[HSE06 on r2SCAN geometries] amorphous indium gallium zinc oxide with an atomic ratio of In:Ga:Zn = 1:3:6, H atom (of a hydroxyl; nearest O at 1.002 and 1.73 Å; its O has Zn at 2.03 Å (which has 4 O), Zn at 2.11 Å (5 O), In at 2.28 Å (5 O)) at interstitial H (charge +1; as a hydroxyl; nearest metals Zn at 2.4 Å, Zn at 2.5 Å, Zn at 2.7 Å, Ga at 2.9 Å and In at 2.9 Å) (remark: such values missed their lab check, which had only other elements; a learned potential made the glass): ²H quadrupole coupling constant C_Q = 0.193 MHz, η_Q = 0.04
[ωB97M-V//r2SCAN+rVV10] ClF3 adsorbed on Si0.5Ge0.5(100), with OH on each dimer's Si and H on its Ge, on alternate sides of the row, coverage 0.82 per nm², reacted: split into Cl (on Si) and 3 × F (on Si), 3 Cl-F bonds opened (remark: not checked against measurements; one random arrangement of the alloy; other products may be lower): energy of reactive adsorption from the gas phase, negative for exothermic adsorption = -12.06 eV